Q: What does rev-vdW-DF2//r²SCAN+rVV10 give for the reaction Zr* + F* + Hacnac(g) → Zr(acnac)* + HF(g) (acnac = 4-iminopent-2-en-2-olate) at a top Zr atom (originally bonded to 6 F) on β-ZrF4(100) (1.54 nm² cell) (remark: not checked against measurements)?
A: The reaction energy of ligand uptake is -0.80 eV.

Q: What does r²SCAN on HSE06 geometries give for the S–Zn complex (S_{N}–Zn_{Al}) in aluminum nitride (charge +1, spin 1/2, about Cs symmetry, nucleus: Zn with 3 N at 1.91 to 2.14 Å and 1 S at 2.23 Å, part of the defect, 2.14 Å from the atom with the most spin)?
A: The atomic spin population (Voronoi partitioning) is 0.054 electrons.

Task: estimate the GGA-PBEsol result for Sc-substituted rutile TiO2 (8-f.u. supercell, 2 Sc_Ti, 1 oxygen vacancy) (lowest arrangement found, (110) film clamped to the lattice of IrO2, space group Imm2) (remark: not checked against measurements; for one orientation of the dopants; the film keeps a shear from its dopants' order).
Answer: in-plane epitaxial strain applied through basal lattice constant a (positive for tension) -3.75 % and c-parameter misfit strain imposed on the film plane (+ tensile, − compressive) 3.66 %

Q: What does r²SCAN give for F on O's site next to interstitial H in HfO2 [Pca21] (charge -2, at a 3-fold site of O, C1 symmetry, atom: the defect's F, with 1 H, 3 Hf and 5 O as neighbours)?
A: The maximum eigenvalue of the atom's 3×3 on-site Hessian block (all other atoms frozen) is 11.9 eV/Å², the on-site force constant along the intermediate principal axis (all other atoms fixed) is 8.66 eV/Å² and the smallest eigenvalue of the on-site force-constant matrix with all other atoms held fixed is 5.30 eV/Å².

Task: estimate the r²SCAN result for a Ga atom (with a share of the trapped electrons; neighbours O at 1.87, 1.90 and 1.94 Å; nearest metal Ga at 2.66 Å; 1.6 Å from the defect) at an O vacancy (charge 0; the missing O was bonded to 2 Ga and 1 Zn; nearest metals Ga at 1.5 Å, Ga at 1.6 Å, Zn at 1.9 Å, Ga at 3.5 Å and Zn at 3.5 Å) in a-InGaZnO (In:Ga:Zn = 1:3:2) (remark: not checked against measurements; a learned potential made the glass; with the core hole its sign may differ).
Answer: Ga 1s BE shift (initial state only) vs. mean Ga BE of the defect-free film 0.72 eV and initial-state ΔBE(Ga 1s) vs. the same atom without the defect 0.31 eV

Task: estimate the r²SCAN result for Ta diffusion along the (10-13)[1-210] symmetric tilt grain boundary in hcp Ru (remark: this method missed its lab check).
Answer: E_seg relative to the most stable bulk Ru site (negative = bound) -0.58 eV

Q: What does rev-vdW-DF2 give for the reaction CH3CH2I* → CH2CH2I* + H* on Mo(110) precovered with 1.1 PhMe per nm² (1.75 nm² cell) (remark: this method missed its lab check on clean surfaces' barriers; the path may rise further; only an estimate, as no saddle converged; further bonds break past the saddle; the top lies below the separated reactants or products)?
A: The activation barrier relative to the adsorbed reactant is 0.13 eV.

Q: What does HSE06 on r²SCAN geometries give for SnO2 (P42/mnm) with I on 2.08% of the O sites (1.1×10²¹ cm⁻³) (periodic array of neutral dopants, at the undoped r2SCAN lattice, site symmetry m, no spin-orbit coupling) (remark: this method missed its lab check; another form is close in energy, and other methods may prefer it)?
A: The optical effective mass along the c axis (undoped host, rigid bands, same electron concentration) is 0.338 mₑ and the rigid-band optical mass m*_opt perpendicular to c of the undoped crystal at matched electron density is 0.416 mₑ.

Q: What does DD-RSH-CAM give for Sn incorporated on the Mg sublattice in ordered Mg0.5Zn0.5O [Pmc2_1, no. 26] (an ordered alloy) (remark: a further charge may be stable)?
A: The most positive thermodynamically stable charge state is 2 e and the minimum stable charge q_min is 0.00 e.

Task: estimate the r²SCAN on r²SCAN+rVV10 geometries result for a freestanding (-111)-oriented monoclinic Hf0.5Zr0.5O2 (P21/c) thin film with a thickness of 6 cation layers (Hf and Zr in alternate planes, with 2 H2O taken up on each face, doped with 2 Y for Hf and 1 O vacancy per 44 Å² cell, dopants in the second cation layer at the face with the higher vacuum level before doping) (remark: the same calculation in r2SCAN+rVV10 missed its lab check).
Answer: segregation energy ΔE_seg (zero for Y at the film centre, negative = more stable) -0.158 eV per Y

Q: What does HSE give for the Sc–F complex (Sc_{Si}–F_{i}) in 4H-silicon carbide (4H polytype, charge +1, spin 1/2, on the quasi-cubic site of Si, about Cs symmetry, nucleus: Si with 4 C at 1.84 to 1.97 Å and 1 Sc at 2.60 Å, 1.88 Å from the atom with the most spin) (remark: the isotropic part lacks core polarization)?
A: The ²⁹Si Fermi contact term is 21.0 MHz and the b(²⁹Si) (A∥ = a + 2b) is -1.24 MHz.

Task: estimate the rev-vdW-DF2 result for TiN(100) with one Ti at 2.2 Å depth replaced by Ag (remark: this method missed its lab check on pure metals; run without spin, though it may be magnetic).
Answer: E_f(Ag_Ti) with respect to solid Ag and Ti 6.51 eV and seg. energy (ref. like site at depth 4.2 Å, negative favors this site) -0.39 eV

Q: What does RPBE on rescaled r²SCAN geometries give for a freestanding nanowire (growth direction [110], diameter 1.05 nm) of hafnium mononitride [Fm-3m, no. 225] (24 atoms per repeat, as Hf12N12, 300 K, current along the wire) (remark: not checked against measurements)?
A: The G_ball is 4.29 G₀, the conductance per unit cross-section in the ballistic limit is 0.378 ×10¹⁵ S/m², the conductance per unit cross section relative to bulk in the ballistic limit is 0.334, the σ/σ_bulk (same constant τ) is 0.165 and the majority-spin fraction of the ballistic conductance is 44 %.

Task: estimate the r²SCAN ΔSCF on r²SCAN+rVV10 geometries result for a Zr atom (in C6H18N3Zr; bonded to 3 N, and to F of the surface) of reacted Zr(NMe2)4 (split into C6H18FN3Zr (with F from the slab, with no bond to the surface) and C2H6N (on Si)) on β-Si3N4(0001) carrying 6.0 F nm⁻² and 6.0 NH nm⁻² (coverage 0.67 per nm²) (remark: not checked against measurements; other products may be lower; less sure for a transition metal in a compound).
Answer: core-level binding-energy shift of Zr 3d5/2 with respect to Zr bonded to 4 N in Zr(NMe2)4 vapor 0.81 eV, initial-state part of the Zr 3d5/2 shift (relative to Zr bonded to 4 N in gaseous Zr(NMe2)4) 1.31 eV and final-state (screening) part of the Zr 3d5/2 shift (relative to Zr bonded to 4 N in gaseous Zr(NMe2)4) -0.50 eV

Task: estimate the LC-ωPBE-D3(BJ)/SMD//B3LYP-D4 result for the reaction in water in which HO2⁻ oxidizes the Ge-H bond of Ge(SiH3)2(OH)-H (a molecular model of SiGe) (3 further explicit waters, etchant at 1 mol/L, an alternative to the lowest path found, multistep oxidation) (remark: this method missed its lab check; rough, as a constrained structure stands in for a saddle; ωB97M-V's barriers for Ge and SiGe are far above those from measured etch rates).
Answer: largest free energy barrier at 25 °C measured from the reactants or any preceding minimum 142.4 kJ/mol

Q: What does HSE06+D3(BJ)//r²SCAN+rVV10 give for an isolated Mn adatom on the (101) surface of α-cristobalite SiO2 carrying 4.9 F atoms per nm² (unreacted with the surface) (remark: the same calculation in r2SCAN+rVV10 missed its lab check)?
A: The E_b = E_slab + E_atom − E_slab+atom is 0.31 eV.

Q: What does r²SCAN+rVV10 with HSE06 band edges give for Ag incorporated on the Hf sublattice in 1T-hafnium disulphide (with the pure elements as reservoirs) (remark: not checked against measurements)?
A: The formation energy with the Fermi level at midgap is 6.84 eV and the lowest-formation-energy charge state at midgap is -1 e.

Q: What does DD-RSH-CAM give for a Cr interstitial defect in ordered In0.25Al0.75As [P-43m, no. 215] (an ordered alloy) (remark: a lower state may be missing; a less sure level; less sure for a partly filled d or f shell; a charge may not be stable; this method missed its lab check)?
A: The transition level ε(+/2+) measured from the VBM is 0.20 eV and the transition level ε(+/2+) measured down from the CBM is 2.06 eV.

Q: What does HSE06+rVV10 on r²SCAN+rVV10 geometries give for Ca single atom + V_S(top) in free-standing GaS monolayer (remark: not checked against measurements)?
A: The permeation barrier through the sheet from the upper side, relative to the adsorption site where the atom lands is 1.97 eV and the through-layer migration barrier for an atom landing on the lower face, relative to its landing site is 1.80 eV.

Task: estimate the r²SCAN result for a Zn atom (bonded to 4 O; 3.82 Å from the defect) at interstitial H (charge +1; as a hydroxyl; nearest metals Zn at 2.3 Å, Zn at 2.3 Å, Zn at 2.5 Å, Zn at 2.6 Å and Zn at 2.6 Å) in amorphous gallium zinc oxide with an atomic Ga:Zn ratio of 1:5 (remark: not checked against measurements; a learned potential made the glass; without the cell's charged background, about 0.2 eV higher per unit of positive charge; with the core hole its sign may differ).
Answer: Zn 1s BE shift (initial state only) vs. mean Zn BE of the defect-free film -0.20 eV and initial-state ΔBE(Zn 1s) vs. the same atom without the defect 0.07 eV

Task: estimate the HISS result for a near-interfacial C DB (three back bonds to Si) with added H in model 4 of a stack of SiO2 on {0001}-oriented 4H-SiC (0.9 Å into the 4H-SiC from interface 2, the C face, (000-1), of 4H-SiC against SiO2) (remark: one site in one model; a lower structure may be missing; the same calculation in HSE06 missed its lab check).
Answer: binding energy of H relative to a free H atom (positive if bound), charge state 0 before and after binding 4.47 eV, E_b(H) (free-atom reference, E_F = E_V of 4H-SiC, positive if bound) 4.47 eV, E_b vs. free H atom (E_F = E_v + E_g/2 in 4H-SiC, > 0 if bound) 4.47 eV and H binding energy E_b (free-atom reference, positive if bound, E_F at the 4H-SiC CBM) 2.76 eV

Task: estimate the RPBE result for P substituting for Si at the coincidence interface of C54 TiSi2(001) with N-terminated TiN(111) (one solute atom per 1.38 nm², matched at 7:19 surface cells, rotated by 4.2°, TiN strained by -3.1% and -3.6%, with a the shortest axis and c the longest) (remark: not checked against measurements; an idealized interface, with no sites tried inside the TiN; may depend strongly on the coverage).
Answer: segregation energy at the most stable site, relative to a substitutional site in bulk TiSi2 (negative = favorable segregation) -0.15 eV

Q: What does HISS give for Cr incorporated on the Ge sublattice in tetragonal germania (net spin 1 μB at charge +1 and 2 μB at charge 0)?
A: The total mass-weighted distortion ΔQ (+1/0) is 0.96 amu^½ Å and the maximum atomic displacement between charge states +1 and 0 is 0.06 Å.

Task: estimate the r²SCAN result for vanadium incorporated on the W sublattice in tungsten(VI) oxide [P2_1/c, no. 14] (remark: this charge state isn't settled).
Answer: net atomic charge of V from Bader analysis, defect charge state +3 2.33 e, net atomic charge of V from Bader analysis, defect charge state +2 2.34 e and net atomic charge of V from Bader analysis, defect charge state -1 2.38 e

Q: What does r²SCAN give for Cl on the Al site at the coincidence interface between RuAl(110) and O-terminated α-quartz SiO2(0001) (substituting on the most compressed Al site, one solute atom per 1.26 nm², matched at 10:6 surface cells, rotated by 0°, SiO2 strained by 1.1% and -1%) (remark: not checked against measurements; an idealized interface, with no sites tried inside the SiO2; the partner has distorted; may not be fully relaxed; the host has moments that may be an artifact; the interface was relaxed in a higher electronic state)?
A: The segregation energy from substitutional solution in the RuAl bulk (negative when the solute is bound) is -2.91 eV.

Task: estimate the r²SCAN result for the titanium disilicide(01-12) surface [P6_222, no. 180] (C40 structure, 15.3 Å slab, relaxed in the 1×1 cell, cut between atomic planes 0.44 Å apart, with 1 Si per cell outermost on one side and 2 Si per cell on the other, on the side cut with 2 Si per cell outermost, for the Si atom 0.62 Å below the outermost atom) (remark: r2SCAN probably overstates the clean faces' magnetism).
Answer: atomic displacement along the outward surface normal from the bulk-truncated position -0.68 Å, lateral displacement relative to the bulk-terminated position 1.09 Å, Bader charge -0.35 e and minimum Si-Si distance 2.321 Å

Task: estimate the r²SCAN+rVV10//rev-vdW-DF2 result for SiHI2 adsorbed on (112)-oriented, Si-terminated tetragonal MoSi2 after prior adsorption of 8.1 Cl atoms/nm² (1.24 nm² cell) (remark: the same calculation in rev-vdW-DF2 missed its lab check on clean surfaces; the surface itself rearranges; the layer rearranges into a higher form than its reference, and a lower one may exist; the layer has a lower arrangement that the search missed; may include a further rebuilding of the surface).
Answer: formation energy taking HI(g), SiH4(g) and H2(g) as reference states -0.95 eV

Task: estimate the r²SCAN on HSE06 geometries result for B on Si's site next to F on O's site in HfSiO4 [I41/amd] (charge +1, spin 1/2, about Cs symmetry, nucleus: F with 2 Hf at 2.10 to 2.23 Å, 1 B at 2.23 Å and 1 O at 2.39 Å, part of the defect, 2.42 Å from the atom with the most spin).
Answer: atomic spin population (Voronoi partitioning) -0.001 electrons

Q: What does PBEsol on HSE06 geometries give for Rh incorporated on the Al sublattice in sapphire (aluminum oxide) (charge -3, spin 1/2, about C1 symmetry, nucleus: Al with 3 O at 1.78 Å, 2.29 Å from the atom with the most spin) (remark: this charge is never the stable one; the isotropic part lacks core polarization)?
A: The a_iso(²⁷Al) is -33.8 MHz and the ²⁷Al anisotropic hyperfine constant b (A∥ = a + 2b) is -0.36 MHz.

Q: What does PBEsol on HSE06 geometries give for the B–S complex (B_{C}–S_{C}) in carbon [Fd-3m, no. 227] (charge 0, spin 1/2, about Cs symmetry, nucleus: C with 3 C at 1.51 to 1.54 Å and 1 S at 1.76 Å, 1.76 Å from the atom with the most spin)?
A: The isotropic ¹³C hyperfine coupling constant is 108 MHz, the dipolar part of the ¹³C hyperfine interaction, (A∥ − A_iso)/2 is 5.29 MHz and the atomic spin population (Voronoi partitioning) is 0.053 electrons.

Task: estimate the HISS result for C incorporated on the S sublattice in 2H-tungsten disulphide [P6_3/mmc, no. 194] (net spin 0 μB at charge 0 and 1 μB at charge -1) (remark: such values missed their lab check).
Answer: E_em for electron capture at q = 0 (vertical, if radiative) 1.07 eV, vertical electron photoionization energy of the defect in charge state -1 1.32 eV, vertical optical emission energy, defect to valence band, charge -1 before capture 0.33 eV and optical ionization energy (vertical) for hole detrapping from charge 0 0.58 eV

Q: What does r²SCAN ΔSCF on r²SCAN+rVV10 geometries give for a C atom (in C5H7O2; bonded to 3 H and C; one of 2 alike) of reacted acetylacetone (enol) (split into C5H7O2 (on Sn) and H (on O)) on bare rutile SnO2(110) (coverage 0.78 per nm²) (remark: not checked against measurements; other products may be lower)?
A: The core-level C 1s binding-energy shift relative to C bonded to 3 H and C in gaseous Hacac, a mean over 2 such atoms is -0.20 eV, the initial-state part of the C 1s shift (relative to C bonded to 3 H and C in gaseous Hacac, a mean over 2 such atoms) is 0.95 eV and the final-state (screening) part of the C 1s shift (relative to C bonded to 3 H and C in gaseous Hacac, a mean over 2 such atoms) is -1.15 eV.